HSE06 with spin–orbit coupling gives sample 17 of Si0.5Ge0.5 contacted by amorphous Ti0.50(Si,Ge)0.50 with the Si atom at site 1 of plane 3 (adjacent to 3 Ge and 1 Si) replaced by Ga a dopant segregation energy referenced to the bulk of -0.468 eV and an electron barrier height shift of 0.593 eV.